At the r2SCAN level, the neutral Pt vacancy (VPt) in Ni5Pt2Fe2Mn (space group C2/m, monoclinic) (30-atom cell, from the pure elements) shows a defect formation energy of 2.0 eV.

According to PBEsol, a neutral native Li interstitial (Li_i) in ZnLiKTe2 (space group I-4m2, tetragonal) (25-atom cell, from the pure elements) has a defect formation energy of 0.8 eV.

According to HSE06, the neutral W vacancy (VW) (site 2 of 2) in W2Ta2S3Se5 (space group P3m1, trigonal) (48-atom cell, from the pure elements) (remark: doubtful: it includes the strain energy of another functional's geometry) has a defect formation energy of 5.9 eV.

According to HSE06, a neutral O vacancy (site 2 of 3) in HfTiSi2O8 (space group C222) (48-atom cell, from the pure elements) has a defect formation energy of 5.8 eV.

According to rSCAN, a neutral Mo antisite on the Ti site (MoTi) in TaMo2TiSi4 (space group Pmm2, orthorhombic) (32-atom cell, from the pure elements) (remark: doubtful: it includes the strain energy of another functional's geometry) has a defect formation energy of 1.0 eV.

At the AM05 level, a neutral Bi antisite on the W site (BiW) in WBi2O6 (space group P4_2/mnm, tetragonal) (36-atom cell, from the pure elements) (remark: doubtful: it includes the strain energy of another functional's geometry) shows a defect formation energy of 5.7 eV.

At the r2SCAN level, a neutral Al interstitial in CePtAl4Ge2 (space group R-3m) (32-atom cell, from the pure elements) (remark: doubtful: the cell isn't fully relaxed) shows a defect formation energy of 1.1 eV.

At the PET-MAD-S 1.6 (machine-learned potential) level, the neutral Se vacancy (VSe) in Sn2SSe (space group R3m, rhombohedral) (28-atom cell, from the pure elements) (remark: doubtful: it includes the strain energy of another functional's geometry) shows a defect formation energy of 2.5 eV.

According to r2SCAN, the neutral Ge vacancy (VGe) in SnIn2GeTe4 (space group P2/m, monoclinic) (32-atom cell, from the pure elements) has a defect formation energy of -0.3 eV.

At the PBEsol level, a neutral Pt antisite on the Rh site (PtRh) (site 1 of 2) in PtRh2Ru (space group I-4m2, tetragonal) (32-atom cell, from the pure elements) shows a defect formation energy of -0.1 eV.

According to rVV10, a neutral Ti antisite on the Te site (TiTe) (next to 1 Mo and 2 W) in MoTiW2Te8 (space group Pmm2, orthorhombic) (24-atom cell, from the pure elements) has a defect formation energy of 2.1 eV.

According to r2SCAN+D3(BJ), a neutral Ga antisite on the In site (GaIn) (site 3 of 3) in GaIn5Sb6 (space group P2, monoclinic) (24-atom cell, from the pure elements) (remark: doubtful: it includes the strain energy of another functional's geometry) has a defect formation energy of 0.2 eV.

According to r2SCAN, a neutral Nb-on-Ti antisite (site 2 of 2) in Zr2Ti2NbN5 (space group R3m) (40-atom cell, from the pure elements) (remark: doubtful: the cells may differ in a second way, such as a distortion that only some of them made, so their differences needn't come from the stated change) has a defect formation energy of 1.3 eV.

At the r2SCAN+D3(BJ)+SOC level, the neutral Mo vacancy (VMo) in MoW6Nb (space group P4/mmm, tetragonal) (32-atom cell, from the pure elements) shows a defect formation energy of 4.2 eV.

According to r2SCAN, a neutral Hf antisite on the Pt site (HfPt) in PtHfGe (space group Pnma, orthorhombic) (24-atom cell, from the pure elements) has a defect formation energy of 1.9 eV.

According to r2SCAN+rVV10, a neutral Se antisite on the S site (SeS) in TiHf3S2Se6 (space group C2/m, monoclinic) (36-atom cell, from the pure elements) (remark: doubtful: it includes the strain energy of another functional's geometry) has a defect formation energy of 0.5 eV.